Simulation summary

Formula, Space group, Case, Functional, Remark, Result
ScIr2Al, P4/mmm, 193Ir Mössbauer resonance, r²SCAN, -, quadrupole splitting (Ir) -1.44 mm/s; field gradient Vzz (Ir) -9.34 ×10²¹ V/m²; field gradient's asymmetry (Ir) 0.08
Cu2CdSiSe2S2, Fmm2, -, r²SCAN, -, hole polaron mass 0.89 m_e
Li4Ba3Sb4, Immm, -, HSE06 with spin–orbit coupling, -, undoped Seebeck coefficient (600 K) -3 μV/K; undoped Seebeck coefficient (900 K) -6 μV/K
H-terminated diamond (001)–Zr3Cu4Si2 interface, -, -, r²SCAN, -, interface energy 1.87 J/m²
Tb2Au2In, P4/mbm, 197Au Mössbauer resonance, r²SCAN, -, quadrupole splitting (Au) 2.37 mm/s; field gradient Vzz (Au) 21.4 ×10²¹ V/m²; field gradient's asymmetry (Au) 0.53
RbIr(PO4)2, R-3, -, r²SCAN, -, quadrupole coupling size (Ir) 278 MHz; highest NQR line (Ir) 139 MHz
CaMnRuO6, P312, -, r2SCAN+U, -, rms displacement along one axis at 298 K (Ca) 0.091 Å; rms displacement along one axis at 298 K (Mn) 0.078 Å; rms displacement along one axis at 298 K (Ru) 0.074 Å; rms displacement along one axis at 298 K (O) 0.090 Å
PbTiO4, I41md, mobile electrons, HSE06 with spin–orbit coupling, -, Seebeck coefficient at 600 K (doping 1e+18 per cm³) -496 μV/K; Seebeck coefficient at 600 K (doping 1e+19 per cm³) -306 μV/K; Seebeck coefficient at 600 K (doping 1e+20 per cm³) -162 μV/K; Seebeck coefficient at 600 K (doping 1e+21 per cm³) -65 μV/K
zircon-type HfSiO4 (110)/orthorhombic Ba3P4 (100) interface, -, -, r2SCAN+rVV10, -, work of separation 0.68 J/m²; interface dipole 1.77 eV
Ca3Cu2Zn2Sb4, P-3m1, -, r²SCAN, -, universal anisotropy index 2.0
CoIrSi, P4/nmm, 193Ir Mössbauer resonance, r²SCAN, -, quadrupole splitting (Ir) -2.55 mm/s; field gradient Vzz (Ir) -16.5 ×10²¹ V/m²; field gradient's asymmetry (Ir) 0.00
SnNS, P21/c, electrons, r2SCAN with spin–orbit coupling, -, highest power factor over relaxation time (600 K) 59 ×10¹⁰ W/(m K² s); highest power factor over relaxation time (900 K) 100 ×10¹⁰ W/(m K² s)
Ag2HgHF6, Pc, -, r²SCAN, -, energy above hull 65 meV/atom; cohesive energy 2.78 eV/atom; density 6.06 g/cm³; formation energy with spin-orbit coupling -1.394 eV/atom
Mg2CdSe3, Cc, -, r2SCAN+rVV10, -, "rms displacement at 298 K (Se, a) 0.119 Å; rms displacement at 298 K (Se, b) 0.118 Å; rms displacement at 298 K (Se, c) 0.119 Å"
low-temperature Co3Sn2, -, -, r2SCAN with spin–orbit coupling, -, magnetic anisotropy constant 0.48 MJ/m³; magnetic anisotropy energy 0.077 meV per magnetic atom; magnetic anisotropy field 1.9 T; magnetic hardness parameter 1.21; bound on the energy product 82 kJ/m³
In2AsP (110)–HfNi2Ga interface, -, -, r2SCAN with HSE06 band edges, this method failed its lab check, electron barrier -0.40 eV; hole barrier 1.15 eV
Ti12Zn3Ga, P4/mmm, -, r2SCAN with spin–orbit coupling, -, magnetic anisotropy constant 0.0002 MJ/m³; magnetic anisotropy energy 0.00 meV per magnetic atom
LiTl2MnCl6, P-3m1, -, HSE06, -, sizes of the largest moments within atomic spheres (Mn) 3.92 μB
Sr2Ge3O8, C2/m, "Al on the Ge site (Al_Ge), lattice site 4h, frac. coords 0 0.26 0.5, in the growth limit where the defect forms most readily", r2SCAN with HSE06 band edges, -, formation energy with Fermi level at valence band top (charge 0) 1.78 eV; formation energy with Fermi level at valence band top (charge -1) 3.36 eV
I41md NbAs(001) on R3m Sb2TeSe2(0001), -, -, r2SCAN+rVV10, this method failed a lab check: work of separation, work of separation 0.57 J/m²
Mg3Au2Zn4, C2/m, 197Au Mössbauer spectrum, r²SCAN, -, quadrupole splitting (Au) 1.45 mm/s; field gradient Vzz (Au) 13.7 ×10²¹ V/m²; field gradient's asymmetry (Au) 0.12
Fe2Ni6Au, C2/m, -, r²SCAN, -, field gradient Vzz (Au) 5.97 ×10²¹ V/m²; field gradient's asymmetry (Au) 0.86; quadrupole coupling size (Au) 78.9 MHz; highest NQR line (Au) 44.0 MHz
Zr3Au2Al, Fd-3m, 197Au Mössbauer resonance, r²SCAN, -, quadrupole splitting (Au) 1.41 mm/s; field gradient Vzz (Au) 13.3 ×10²¹ V/m²; field gradient's asymmetry (Au) 0.00
Au2Zn3, Cmcm, 197Au Mössbauer resonance, r²SCAN, -, quadrupole splitting (Au) -1.29 mm/s; field gradient Vzz (Au) -12.1 ×10²¹ V/m²; field gradient's asymmetry (Au) 0.20